DFT-r2SCAN gives a random substitutional alloy of CuAl0.367Sc0.633O2 in P6_3/mmc a volume of 11.7 Å^3/atom. DFT-HSE06 predicts that Ag on the Zn site paired with Cl on the O site in B4 zinc oxide has an E_bind for Fermi energy at the valence band edge (positive if bound) of 0.14 eV, an E_bind for Fermi energy at mid-gap (positive if bound) of 0.81 eV, an E_bind for Fermi energy at the conduction band edge (positive if bound) of 0.81 eV and an E_bind for neutral defects (positive if bound) of 2.21 eV. DFT-r2SCAN gives CaLaTi2O6 in Pmn2_1 an enthalpy of formation of -3.51 eV per atom. DFT-r2SCAN predicts that a random substitutional alloy of Ti0.5Hf0.5B2 in P6/mmm has a mean nearest-neighbour Ti–B distance of 2.44 Å and a mean nearest-neighbour Hf–B distance of 2.46 Å. DFT-r2SCAN predicts that the neutral Te vacancy in Pd5Te in C2/m (at the Te-rich extreme) (remark: ends as Pd on Te's site beside a vacancy of Pd) has an E_form of 2.47 eV. DFT-r2SCAN gives the Pd25Ge9 (10-10) surface in P-3 (2 Pd termination above Pd3Ge3 and, on the other side, Pd termination above Pd and Pd) a mean surface excess energy per unit area of 1.41 J/m^2 and a tensile surface stress averaged over both faces and all in-plane directions of 2.2 N/m. DFT-r2SCAN gives the DyCr4Al8 (101) surface in I4/mmm (a half-occupied layer of Al termination above Al and Cr2Al2 and, on the other side, a half-occupied layer of Al termination above DyCr2Al2) a mean surface excess energy per unit area of 1.64 J/m^2 and a tensile surface stress averaged over both faces and all in-plane directions of 0.2 N/m. r2SCAN+U gives the BaMoF6 (01-1) surface in P-1 (F termination above F, F and BaMo) a m_loc of the uppermost Mo sites of 1.07 μ_B. DFT-r2SCAN predicts that the (010) surface of BaAu2GeS4 in C2221 (ending in Ba over 2 S, from the bulk band edges) has an electron affinity χ of 2.10 eV. r2SCAN+rVV10 predicts that the ZnBeTe2 (100) surface in Pmn2_1 (ZnBeTe2 termination above ZnBeTe2, from the bulk band edges) has an ionization energy of 5.31 eV. DFT-r2SCAN predicts that the (11-1) surface of BaGa2Si2O8 in C2/c (ending in O over GaSi, 2 O and 4 O) has an E − E_VBM of occupied surface states of 0.53 eV, an unoccupied surface-state position below the conduction band edge of 0.11 eV and an azimuthally averaged tensile surface stress of 0.1 N/m. DFT-r2SCAN gives He hopping between interstitial positions in rock-salt titanium carbide an E_mig for 3D diffusion of 0.44 eV.